Calculated properties

- isolated slab with 8 metal-atom layers built from bulk P21/c Hf0.5Zr0.5O2 in the (110) orientation, Hf and Zr on alternating planes, each surface covered with 3 NH3 per 38 Å² cell: PBEsol on r²SCAN+rVV10 geometries (remark: not checked against measurements) surface energy (mean of both faces, relative to the crystal and free NH3 at 0 K) 0.21 J/m^2, ΔE vs. bulk m-phase (P21/c) and free NH3 at 0 K 63.1 meV per cation, bulk energy of the parent phase with respect to monoclinic P21/c bulk 0.1 meV per cation, integral adsorption energy per NH3, starting from the uncovered film (negative for exothermic uptake) -0.985 eV
- freestanding polar orthorhombic (Pmn2_1) HfO2 (100) slab with 8 cation layers, orientation given for a 3.4 × 5.1 × 3.8 Å bulk cell, each surface carrying 2 adsorbed H2O per 39 Å²: PBEsol on r²SCAN+rVV10 geometries (remark: the same calculation in r2SCAN+rVV10 missed its lab check) surface energy (mean of both faces, relative to the crystal and free H2O at 0 K) 0.28 J/m^2, integral adsorption energy per H2O, starting from the uncovered film (negative for exothermic uptake) -1.888 eV
- freestanding (010)-oriented brookite (Pbca) TiO2 film 6 cation layers thick, orientation given for a 9.2 × 5.4 × 5.1 Å bulk cell, each surface carrying 2 adsorbed HF per 47 Å²: one-shot HSE06 on r²SCAN+rVV10 orbitals and geometries (remark: not checked against measurements) surface energy (mean of both faces, relative to the crystal and free HF at 0 K) -0.04 J/m^2, integral adsorption energy per HF, starting from the uncovered film (negative for exothermic uptake) -1.389 eV
- Rh in Fm-3m, (3 3 -1) surface, unreconstructed, vicinal to (110): DFT-PBEsol (remark: not checked against measurements) surface energy 2.81 J/m^2